| crystal | symmetry | system | method | remark | equilibrium log₁₀[c_pair/(c1 c2)] in dilute solution at 100 °C (c1 and c2 for unpaired atoms, all concentrations per host atom) | equilibrium log₁₀[c_pair/(c1 c2)] in dilute solution at 400 °C (c1 and c2 for unpaired atoms, all concentrations per host atom) |
|---|---|---|---|---|---|---|
| cubic Al | Fm-3m | Ta_Al-O_i pair, supercell, N_sites = 108 | PBEsol on rescaled r²SCAN geometries | not checked against measurements; takes r2SCAN's k-mesh correction, which is too large for this functional; the interaction reaches far, so further shells and periodic images may matter; only an order of magnitude, with no vibrational entropy | 2.6 | 1.9 |
| cubic Cu | Fm-3m | Ti_Cu-N_i pair, supercell, N_sites = 108 | DFT (r2SCAN) | not checked against measurements; only an order of magnitude, with no vibrational entropy | 20.7 | 11.8 |